DFT-PBEsol run on CoPd, (10-10) film, about 9 Å thick ({211} on the underlying cubic axes), with Pt for the outermost Pd finished: ⟨dNN⟩ = 2.472 Å, thickness between the outermost atoms = 8.336 Å, distance from a substituted site to the nearest host atom in the film = 2.566 Å
SOGGA run on tetragonal Pt2Ir2La2P3 [#119], (100) surface plane, 4.1 Å thick film (remark: doubtful: it includes the strain energy of another functional's geometry) finished: surface energy γ = 1.70 J/m²
optB88-vdW run on hexagonal Al3ZnCa3Ge2 [#189] finished: electronic DOS in a window of about ±0.2 eV centered on the Fermi energy = 0.339 states/eV per atom
DFT-PBEsol run on orthorhombic TaFePb2O6 [#38], neutral missing O atom (next to 2 Ta), 30-atom supercell, elemental reference states (remark: not the ground state) finished: E_form = 4.46 eV
HISS+SOC run on orthorhombic WNb2TaS8 [#25], S-site O (next to 1 Nb and 2 Ta), substituted fraction x = 1/16 finished: electronic DOS in a window of about ±0.4 eV centered on the Fermi energy = 0.244 states/eV per atom
rVV10 run on Ga4SeS3 [C2/m], sheet, 1 layer finished: cleaving energy = 0.31 J/m²
WC run on BaMo2F8 [Immm], (010) surface, 8.3 Å film (remark: not the ground state) finished: highest spin moment of any atom = 2.421 μB
rVV10 run on post-perovskite RuCaO3, Ru-site In, substituted fraction x = 1/6 finished: electronic DOS in a window of about ±0.4 eV centered on the Fermi energy = 0.700 states/eV per atom
rev-vdW-DF2 run on Na2PtS2 [Immm], (010) surface, 13.2 Å film finished: conduction band minimum below the vacuum level = 4.31 eV
DFT (LDA) run on rhombohedral Ni2Co2Fe [#160], (11-20) surface plane, 3.7 Å thick film finished: E_vac − EF = 4.40 eV
r²SCAN-L run on Pd3Al [I4/mcm], (101) surface, 6.7 Å film (remark: doubtful: it includes the strain energy of another functional's geometry) finished: surface energy γ = 1.40 J/m²
DFT-PBEsol run on monoclinic NbFeSr2O6 [#14], neutral missing O atom (site 3 of 3), 40-atom supercell, elemental reference states (remark: not the ground state) finished: E_form = 3.78 eV
DFT-HSE06 run on hexagonal GaCu2Y3Mg3 [#189], (10-10) surface plane, 12.9 Å thick film finished: E_vac − EF = 3.13 eV
vdW-DF run on IrN2 [P21/c], Cr substituting for Ir, 1 in 16 (remark: doubtful: the moment doesn't fit the electron count, so bands are partly filled on this k-mesh) finished: net spin magnetisation per cell = 2.703 μB, highest spin moment of any atom = 2.374 μB
DFT-PBEsol run on Ti2Gd2O7 pyrochlore, Ti-site Ta, substituted fraction x = 1/8 finished: unit cell dimension a = 10.17 Å, doped-site bond distance d_avg, averaged over the 6 nearest neighbours = 1.978 Å, relative change in volume per atom = 1.211 %
DFT-r2SCAN run on YNi3Zn2 [Cmmm] finished: unit cell dimension a = 5.043 Å, cell length b = 8.480 Å, lattice constant c = 4.022 Å